| Formula | Space group | System | Functional | Remark | Result | lab value |
|---|---|---|---|---|---|---|
| ilmenite-type MgSiO3 | - | - | HSEsol | - | calculated energy gap 8.4 eV | MgSiO3 (enstatite, Pbca): band gap 8.8 eV (300 K, normal-incidence specular reflectance) |
| rock salt LuS(110) surface | - | d_slab = 7.5 Å | MACE-MPA-0 (machine-learned potential) | - | specific surface energy 0.9 J m⁻² | - |
| ScAlTaNbO8 | P2 | - | LDA | doubtful: it includes the strain energy of another functional's geometry | energy of mixing ΔE_mix (reference states: Sc2TaNbO8 and Al2TaNbO8, both in space group P2) 16.88 meV per atom | - |
| TiMoTe4 | P-6m2 | vanadium atom occupying a Mo lattice site, sublattice concentration 1/4 | rev-vdW-DF2 | - | substitution energy 0.0 eV | - |
| Hf2N2Se(10-11) surface | P-3m1 | d_slab = 11.2 Å | vdW-DF | doubtful: it includes the strain energy of another functional's geometry | specific surface energy 2.0 J m⁻² | - |
| TaNbAsP(100) surface | Imm2 | d_slab = 8.4 Å | RPBE | doubtful: it includes the strain energy of another functional's geometry | specific surface energy 2.2 J m⁻² | - |
| Au3CuSn4 | P-3m1 | (10-10) surface, 7.4 Å film | PBEsol | - | electronic DOS in a window of about ±0.2 eV centered on the Fermi energy 0.548 states/eV per atom | - |
| RuNiSi2(001) surface | P21 | d_slab = 13.7 Å | PBEsol | - | E_vac − E_F 4.4 eV | - |